MACE-MPA-0 (machine-learned potential) gives Ce_La (7-fold site) in orthorhombic La₂Ti₂O₇ (space group Cmc2₁, orthorhombic) (sublattice concentration 1/8) a substitution energy E_sub of 0.29 eV.
DFT (LDA) gives orthorhombic Nb1 O5 Ta1 (space group Amm2, orthorhombic) a ΔHf of -3.11 eV per atom.
Experiment gives Al1 N1 (P63mc) an ionisation energy of 9.5 eV (air-exposed epitaxial film, unchanged after sputter and anneal, synchrotron ARUPS). MS2 predicts that a (101̄0) slab of Al1 N1 (d_slab = 10.9 Å) has an ionization potential of 5.71 eV.
mBJ predicts that orthorhombic ordered Hf₀.₅Zr₀.₅O₂ (space group Pmma, orthorhombic) has a theoretical widest DOS gap near the Fermi level EF of 5.296 eV and a theoretical HOMO-LUMO gap of 5.296 eV.
PBE+D3 gives MgGe2O5 (space group Pc) a theoretical widest DOS gap near the Fermi level EF of 1.668 eV and a theoretical HOMO-LUMO gap of 1.668 eV.
DFT (LDA) predicts that a sheet of PbBrI (space group R3m) (1 layer) (remark: doubtful) has a CBM depth below vacuum of 3.89 eV.
WC gives Nb₂InC MAX phase a D(E) averaged from about 0.4 eV below to about 0.4 eV above EF of 0.452 states/eV per atom.
DFT-r2SCAN predicts that Sn_Mo (site 1 of 2) in hexagonal ordered Mo₀.₅W₀.₅N (space group P6̄m2, hexagonal) (doped with 11.1% tin) has a mean distance between the dopant and its 6 nearest neighbours of 2.823 Å and a per-atom volume change ΔV/V0 of 7.538 %.